DFT results

| Compound | System | Method | Remark | Result |
|---|---|---|---|---|
| amorphous phase of In-Ga-Zn-O with 4:1:1 cation stoichiometry | non-defective | LAK ΔSCF on r2SCAN geometries | such values missed their lab check; a learned potential made the glass | shift in the mean O 1s − Ga 2p binding-energy difference vs. crystalline β-Ga2O3, averaged over 7 quenched samples -0.43 eV; Δ⟨EB(O 1s) − EB(Ga 2p)⟩ relative to crystalline β-Ga2O3, minimum of 7 quenched samples -0.53 eV; change in mean BE difference (O 1s minus Ga 2p) relative to crystalline β-Ga2O3, upper extreme of 7 quenched samples -0.27 eV; 1-sigma scatter of the change in the average XPS binding energy difference O 1s − Ga 2p (7 quenched samples) 0.09 eV; Δ⟨BE(O 1s) − BE(In 3d)⟩ vs crystalline In2O3, mean of 7 quenched samples 0.00 eV; Δ(mean ΔBE O 1s − In 3d) vs crystalline In2O3, lowest among 7 quenched samples -0.07 eV |
| single aluminum vacancy near the interface of fully strained Al0.5Ga0.5N on (0001)-oriented GaN | 1.6 Å deep on the Al0.5Ga0.5N side of interface 1 with Ga-polar (0001) GaN, 4 N neighbours | hybrid DFT (HSE06) | one site in one model; this method missed its lab check; includes rebonding | vertical trap level above EV of GaN, charge state -2 → -3 2.91 eV; structural relaxation energy after vertical charging, q = -2 to q = -3 0.79 eV; vertical trap level above EV of GaN, charge state -3 → -2 1.53 eV; structural relaxation energy after vertical charging, q = -3 to q = -2 0.59 eV; ΔQ (-2/-3) 2.4 amu^½ Å |